DFT results

Crystal; Symmetry; Case; Functional; Remark; CBM depth below vacuum [eV]
AlBN₂; P4̄m2, #115; (100) facet, t_film = 7.0 Å; DFT (LDA); -; 3.69
Cs2SiH2F4; C2/m; (010) surface, 5.9 Å film; DFT-r2SCAN; -; 0.84
Pt₃V₂S₃Se₇; Cm, #8; nanosheet, 2L; r2SCAN+D3(BJ)-ATM; doubtful; 5.12
SnBa₂Ge; Amm2, #38; (010) facet, t_film = 5.2 Å; MGGAC; -; 1.64
CoTeO₃ (cobalt(II) tellurite); Pnma, #62; (001) facet, t_film = 10.5 Å; r2SCAN+rVV10; not the ground state; 3.74
In5PAs2Sb2; I-4m2; (100) surface, 4.4 Å film; DFT (LDA); -; 3.99
PtSSe; Cm, #8; nanosheet, 1 monolayer; DFT-r2SCAN; doubtful; 4.82
Ca2PtO4; Pbam; (100) surface, 14.3 Å film; optB86b-vdW; -; 4.13
K2CuIrH6; P-3m1; (11-20) surface, 11.3 Å film; DFT-HSE06; -; 1.58
Rb2TeCl2Br4; I4/m; (101) surface, 12.2 Å film; rev-vdW-DF2; -; 4.04
MgBe2Se3; Cc; (010) surface, 17.3 Å film; TASK; -; 1.99
AlZnAsS; R3m, #160; (112̄0) facet, t_film = 5.9 Å; DFT-r2SCAN; -; 4.31
Al2SiS; I-42d; (110) surface, 15.7 Å film; WC; -; 4.38
In₈Te₂Se₃S₃; -; N_{Se} defect (site 3 of 3) in a sheet, 1 out of 6; DFT (LDA); doubtful; 5.32
CaGeO3; C2/c; (001) surface, 5.4 Å film; DFT-r2SCAN; -; 2.46
zircon-type gadolinium chromate(V); -; (110) facet, t_film = 10.1 Å; DFT-HSE06; doubtful; 6.03
In3GaP2Sb2; R3m; (11-20) surface, 10.8 Å film; DFT-r2SCAN; -; 3.95
BaCuSF (barium copper sulfide fluoride); -; film with its surfaces parallel to the (100) planes, thickness ~8 Å, Cl replacing the outermost F atoms; DFT-r2SCAN; -; 2.73
AsSBr; P2₁/m, #11; nanosheet, 2L; r2SCAN+D3(BJ); -; 4.80
SiSn; I2₁3, #199; (110) facet, H-terminated 10.1 Å slab; r2SCAN+rVV10; -; 4.25
Mg2La2Sb2N; I4/mmm; (100) surface, 9.1 Å film; r2SCAN+SOC; -; 3.27
Ga₄InP₂Sb₃; R3m, #160; (112̄0) facet, t_film = 8.4 Å; DFT-PBEsol; -; 4.05
GaNa₄I₅; C2/m, #12; (100) facet, t_film = 19.7 Å; DFT-HSE06; -; 1.97
scheelite-type hafnium germanate; -; (101) facet, t_film = 13.2 Å; DFT-r2SCAN; -; 2.33